First-principles data

At the LDA level, NiAg (P-6m2) (remark: doubtful) shows a total magnetic moment per atom of 0.1 Bohr magnetons per atom.